{"formula": "Co1 Fr1 O8 S2", "sg": "P-1", "xc": "r2SCAN+U", "hole mass (at 18° from the normal to the bc plane) [m_e]": 4.8, "hole mass (at 8° from [1−1−1]) [m_e]": 6.5, "hole mass (at 19° from b) [m_e]": 20}
{"formula": "Au1 Cu2 Ga1", "sg": "I-4m2", "xc": "r2SCAN", "nearest neighbours (Cu–Au) [Å]": 2.68, "nearest neighbours (Cu–Ga) [Å]": 2.68}